Computed values

[DFT-HSE06] YB4 in P4/mbm, Cd substituting for Y, 1 in 8: density of states within about 0.4 eV of the Fermi level = 0.104 states/eV per atom
[optPBE-vdW] Pd3S in Cmcm, No. 63, P-for-S substitution (P(S)), doped with 6.25% phosphorus: density of states within about 0.4 eV of the Fermi level = 0.586 states/eV per atom
[DFT-PBEsol] U3As4 in I-43d, No. 220: density of states within about 0.4 eV of the Fermi level = 2.105 states/eV per atom, spin polarisation near the Fermi level = 74.86 %, largest spin moment on one atom = 1.718 μB; vs experimental value: ordered moment 1.82 μB (Th3P4 type, for U, net moment along [111])
[HISS] CuIr2Nb in I4/mmm, No. 139, Fe-for-Cu substitution (Fe(Cu)), doped with 20% iron: density of states within about 0.4 eV of the Fermi level = 0.306 states/eV per atom, spin polarisation near the Fermi level = -1.77 %, net spin moment of the cell = 3.525 μB, largest spin moment on one atom = 3.493 μB
[DFT-HSE06] CuSnSb in P3m1, neutral Sn vacancy, 27-atom cell: density of states within about 0.4 eV of the Fermi level = 0.305 states/eV per atom
[DFT-r2SCAN] Pt4VS3Se7 in Cm, No. 8: density of states within about 0.4 eV of the Fermi level = 0.262 states/eV per atom, spin polarisation near the Fermi level = 41.27 %, largest spin moment on one atom = 1.673 μB
[DFT (LDA)] ordered Hf0.5Zr0.5C in P3m1, No. 156, Ta-for-Zr substitution (Ta(Zr)) (site 2 of 3), sublattice concentration 1/9: density of states within about 0.4 eV of the Fermi level = 0.162 states/eV per atom
[rVV10] post-perovskite IrCaO3, Se-for-O substitution (Se(O)) (4-fold site), sublattice concentration 1/18: density of states within about 0.4 eV of the Fermi level = 0.540 states/eV per atom
[DFT (LDA)] NaCl-type InSe, Sc-for-In substitution (Sc(In)), doped with 12.5% scandium (remark: doubtful: the k-mesh, or the interpolation on it, may be too coarse): density of states within about 0.4 eV of the Fermi level = 0.397 states/eV per atom
[BLYP] FeRuCaSi2 in I-4m2, No. 119, Mo-for-Fe substitution (Mo(Fe)), sublattice concentration 1/5: density of states within about 0.4 eV of the Fermi level = 0.767 states/eV per atom
[rVV10] W3NbSe4Te4 in Pm, No. 6, neutral Nb on the Te site (Nb(Te)) (site 2 of 4), 24-atom supercell: density of states within about 0.4 eV of the Fermi level = 0.458 states/eV per atom
[r2SCAN+SOC] Ga6CoLa in P4/mmm, No. 123, In-for-Ga substitution (In(Ga)) (next to 2 Co and 3 Ga), sublattice concentration 1/24: density of states within about 0.4 eV of the Fermi level = 0.396 states/eV per atom